DFT results

ordered CsYHgSe1.5S1.5 [Cm] was studied in WC (remark: doubtful: it includes the strain energy of another functional's geometry), where its energy of mixing ΔE_mix (reference states: CsYHgSe3 and CsYHgS3, both in space group Cmcm) equals 5.592 meV/atom.